Simulation summary

Within PBEsol, rhombohedral ScIn₂AlO₆ (R3) (R3 order with 100% unlike pairs) is found to have a ΔE relative to the R3 ordered structure (42% unlike pairs) of -4.345 meV/atom.